Simulation summary

formula & space group & case & method & remark & result \\
\hline
amorphous In-Zn oxide (In:Zn = 2:1) & - & In atom (bonded to 5 O; 3.65 Å from the defect) at an O vacancy holding one H (charge -1; as H on metal; the missing O was bonded to 3 In and 1 Zn; nearest metals In at 1.9 Å, In at 2.1 Å, In at 2.6 Å, Zn at 2.7 Å and In at 2.9 Å) & r²SCAN & such values missed their lab check, which had only other elements; a learned potential made the glass; it may ionize in a larger cell; metals trap two of the electrons, and in HSE06 such forms are almost never as stable as charge +1 & QCC C_Q for In-115 196 MHz; quadrupolar asymmetry parameter ηQ 0.60 \\
free-standing (111) slab of monoclinic (P21/c) Hf0.5Zr0.5O2 with 6 cation layers & - & Hf and Zr in alternate planes, bare, doped with 1 Ge for Hf per 49 Å² cell, dopants in the outermost cation layer & one-shot HSE06 on r²SCAN+rVV10 orbitals and geometries & not checked against measurements; includes a lasting rearrangement of the host & dopant solution energy (source: rutile GeO2, sink: monoclinic HfO2) 0.075 eV per Ge \\
gallium vacancy near the interface of Si3N4 with the two polar faces of Al0.25Ga0.75N & - & IF 1, metal-face (0001) Al0.25Ga0.75N against Si3N4, depth 5.8 Å in Al0.25Ga0.75N, NN: 4 N & r²SCAN & one site in one model; one charge is only metastable; a broken-symmetry spin state; the same calculation in HSE06 missed its lab check & +1/0 CTL relative to the Al0.25Ga0.75N VBM -0.63 eV \\
monoclinic HfO2 & P21/c & La on Hf's site next to Nb on Hf's site, charge -1, spin 1/2, about C1 symmetry, nucleus: O with 3 Hf at 2.07 to 2.32 Å, 1 Nb at 2.27 Å and 1 O at 2.37 Å, 2.27 Å from the atom with the most spin & HSE06 & - & isotropic part of the ¹⁷O hyperfine tensor 0.08 MHz; anisotropic ¹⁷O hyperfine coupling constant b (A∥ = a + 2b) -3.01 MHz; local spin population from Voronoi analysis 0.027 electrons; integrated p spin density inside the atomic PAW sphere 0.005 electrons \\
C14 YOs2 & P6_3/mmc & grain-boundary-free, perfectly rough surfaces (p = 0), orientationally averaged & r²SCAN + SOC + a Boltzmann size-effect model & not checked against measurements; its bulk resistivity comes from a calculation that missed its lab check; the phonons aren't converged; the lattice has imaginary phonons at 295 K in one or more functionals; the mean free path is too short for Boltzmann transport to be reliable & resistivity of a 5 nm wide square wire at 295 K 161 micro-ohm cm; resistivity of a 10 nm wide square wire at 295 K 147 micro-ohm cm; resistivity of a 20 nm wide square wire at 295 K 140 micro-ohm cm; resistivity of a 50 nm wide square wire at 295 K 136 micro-ohm cm \\
CH2CHCHCH* → CHCHCHCH* + H* on the Al-terminated Ni2Al3(10-11) surface & - & - & harmonic transition-state theory on RPBE//rev-vdW-DF2 & - & log10 kf(200 °C) in s⁻¹ 0.9; log10 kf(300 °C) in s⁻¹ 3.2; log10 kf(400 °C) in s⁻¹ 4.7; log₁₀(k_−1/s⁻¹), reverse step, per site with θ = 1 for each reacting adsorbate, T = 300 °C 4.5 \\
YCoGe2 & Cmcm & - & TASK & not checked against measurements & areal ballistic conductance for transport normal to the (111) plane 0.652 ×10¹⁵ S/m²; average Sharvin conductance per unit area over all plane orientations 0.554 ×10¹⁵ S/m² \\
elementary step (CH3)2NNH2* ⟶ CH3N(CH2)NH2* + H* on a Ru(0001) surface precovered with 1,5-cyclooctadiene at 1.3 nm⁻² & - & 1.59 nm² cell, cod: 1,5-cyclooctadiene & harmonic transition-state theory on r²SCAN+rVV10//rev-vdW-DF2 & the same calculation in rev-vdW-DF2 missed its lab check on clean surfaces' barriers; any barrier to entering the layer is left out; may be too fast, as any rise to the separated fragments isn't counted & decadic logarithm of the reactive sticking coefficient at 300 °C in the absence of blocking by the layer 0.0 \\
a-In-Ga-O (cation ratio In:Ga = 1:2) & - & Ga atom (neighbours O at 1.81, 1.82, 1.85 and 1.87 Å; nearest metal Ga at 3.14 Å; 2.42 Å from the defect) at interstitial H (charge +1; as a hydroxyl; nearest metals Ga at 2.4 Å, Ga at 2.5 Å, In at 3.0 Å, Ga at 3.2 Å and Ga at 3.3 Å) & r²SCAN & not checked against measurements; a learned potential made the glass; includes a lasting rearrangement of the glass; without the cell's charged background, about 0.2 eV higher per unit of positive charge; with the core hole its sign may differ & Ga 1s binding energy shift without final-state effects, relative to the Ga average in the defect-free film 0.10 eV; initial-state Ga 1s core-level binding energy shift relative to the same atom in the defect-free structure 0.14 eV \\
bare W(110) slab & - & Al atom (bonded to 3 C, and to 3 W of the surface) of intact adsorbed AlMe3, surface coverage 0.88 nm⁻² & RPBE ΔSCF on r²SCAN+rVV10 geometries & not checked against measurements; at best metastable, as a reacted form is lower & core-level Al 2p3/2 binding-energy shift (relative to Al bonded to 3 C in gaseous AlMe3, after adding the adsorbate-free surface's work function) -2.38 eV \\
C vacancy (V_C) near the SiO2/4H-SiC(11-20) interface & - & in 4H-SiC, d = 6.9 Å from interface 1, site CN = 4 (Si) & HISS & one site in one model; the same calculation in HSE06 missed its lab check & (+2/+1) charge transition level above the VBM of 4H-SiC 1.91 eV; (+1/0) charge transition level above the VBM of 4H-SiC 2.00 eV; (0/-2) charge transition level above the VBM of 4H-SiC 3.13 eV \\
A-La2O3 & - & substitutional nitrogen impurity at the oxygen site, +4 charge state, O site with coordination number 4, point group C1, pseudo-Cs & PBEsol at r²SCAN's lattice & - & average N–O bond length over 2 bonds to the defect N 1.364 Å \\